Computed values

With r²SCAN+rVV10, we obtain for the (001) surface of alpha-Bi4(P2Se6)3 an E_surf of 0.3 J/m².
Calculations on Zn5Se4S [I-4] (temperature: 900, bands: hse06, carriers: holes, doping: 19) with phonons at Γ and the response to a field (r²SCAN) yield a relative permittivity εr (static, AMSET input) of 9.3 and an effective phonon energy for polar optical scattering of 33 meV.
With r2SCAN, we obtain for fluorite-type UN2 an E_form of -1.6 eV per atom.
Calculations on wurtzite-stannite Cu2CdGeS4 [Pmn2_1, orthorhombic] with AMSET without the carriers' screening of phonons (r²SCAN's bands fitted to HSE06's, with spin-orbit coupling) yield a fraction of electron scattering due to polar phonons in the pure crystal at 300 K of 93 %, a ratio of the maximum n-type power factor along the best axis to the worst-axis power factor at the same carrier concentration (AMSET, 300 K) of 1.1, an AMSET power factor at 300 K and optimal electron doping along the most favourable axis of 4.4 μW/(cm K²), an AMSET n-type conductivity at 300 K for n = 10¹⁹ cm⁻³ of 294 S/cm and a μe (n = 10¹⁹ cm⁻³, 300 K, AMSET) of 183 cm² V⁻¹ s⁻¹.
Calculations on Co2Se2ICl [Pmm2] with r²SCAN+rVV10 yield an average volume per atom of 21 Å³ per atom.
Calculations on CaGeTe2 [R-3m, rhombohedral] with r²SCAN+rVV10 yield a D_calc of 5.20 g cm⁻³, a decomposition energy ΔEd (compound minus competing phases) of 101 meV per atom and a crystal binding energy relative to isolated atoms of 3.70 eV per atom.
Calculations on Sr3InIrO6 [R-3c, rhombohedral] with r2SCAN yield a D_calc of 7.15 g cm⁻³, a decomposition energy ΔEd (compound minus competing phases) of -3 meV per atom and a crystal binding energy relative to isolated atoms of 5.21 eV per atom.
Calculations on MnIBr3 [P2/c, monoclinic] with r²SCAN+U+rVV10 yield an E_form of -0.6 eV per atom.
With r2SCAN, we obtain for KNa2AuO2 [Pnnm, orthorhombic] a shear modulus of elasticity of 21 GPa and a Young's modulus of 53 GPa.
Calculations on Bi4As3S [Pm, monoclinic] with r²SCAN+rVV10 yield a computed band gap of 0.0 eV.
Calculations on Y3Ag [Pnma, orthorhombic] with r²SCAN+rVV10 yield a total magnetic moment per atom of 0.0 μB/atom.
With HSE06, we obtain for AgCuZnGeTe4 [I-4, tetragonal] a computed Eg^dir of 1.01 eV, a D_calc of 5.85 g cm⁻³ and a decomposition energy ΔEd (compound minus competing phases) of -3 meV per atom.